Simulation summary

PET-MAD-S 1.6 (machine-learned potential) gives Rb2N2F (space group C2/m) an arithmetic mean of the Voigt and Reuss shear moduli of 10.59 GPa, a Young's modulus (Voigt–Reuss–Hill average) of 27.52 GPa, a Voigt-Reuss-Hill Poisson ratio ν_VRH of 0.300, a longitudinal wave velocity of the polycrystalline aggregate of 3.313 km s⁻¹, a polycrystalline shear wave velocity of 1.772 km s⁻¹ and a Debye temperature from elastic constants of 212.0 K.
PET-OMAD-S (machine-learned potential) gives B6Bi (space group R-3m) an arithmetic mean of the Voigt and Reuss shear moduli of 113.3 GPa, a Young's modulus (Voigt–Reuss–Hill average) of 272.3 GPa, a single-crystal elastic constant C11 of 330.9 GPa, a single-crystal elastic constant C12 of 125.8 GPa, a single-crystal elastic constant C13 of 38.55 GPa and a single-crystal elastic constant C33 of 313.6 GPa.